We ran r2SCAN+rVV10 with HSE06 band edges on P4/nmm BiOBr(001) on Fd-3m Ge(100), fit 3 and found that its VBO (BiOBr relative to Ge) is -3.04 eV and its CBO (BiOBr relative to Ge) is -0.920 eV.